Crystal, Symmetry, Functional, Energy of formation [eV per atom]
SSc₂Si, R-3m, DFT (r2SCAN), -1.43